compound, system, method, remark, result
monoclinic HfO2(-111) hydroxylated to 2.3 bridged and 2.3 terminal OH groups/nm², "surface Hf atom (bonded to 6 O, and to S of the adsorbate; 1.8 Å below the adsorbate-free surface's top heavy atom) beside intact adsorbed MeSH, coverage 0.76 per nm²", PBEsol ΔSCF on r2SCAN+rVV10 geometries, "its lab check passed, but had no case like this; less sure for a transition metal in a compound", core-level Hf 4f7/2 binding-energy shift (relative to the substrate's own line) 0.10 eV
"dried a-SiO2 with strained, exposed Si atoms and 1.4 free OH groups per nm²", "Hf atom (in Br3Hf; bonded to 3 Br, and to 2 O of the surface) of reacted HfBr4 (split into Br3Hf (on O and Si) and Br (on Si)), coverage 0.69 per nm²", r2SCAN ΔSCF on r2SCAN+rVV10 geometries, "not checked against measurements; one small patch, and a learned potential made the glass; the surface is metastable, as it has a lower form; other products may be lower; less sure for a transition metal in a compound", core-level Hf 4f7/2 binding-energy shift (relative to Hf bonded to 4 Br in gaseous HfBr4) -1.09 eV; initial-state part of the Hf 4f7/2 shift (relative to Hf bonded to 4 Br in gaseous HfBr4) -0.65 eV; final-state (screening) part of the Hf 4f7/2 shift (relative to Hf bonded to 4 Br in gaseous HfBr4) -0.44 eV